Simulation summary

r2SCAN+U gives Sr6NiRu2O12 (C2/m) a largest local spin moment inside an integration sphere of 1.68 Bohr magnetons.